Calculated properties

With WC, we obtain for Li2HOI (Pnma) (remark: doubtful: it includes the strain energy of another functional's geometry) a heat of formation of -1.5 eV atom⁻¹.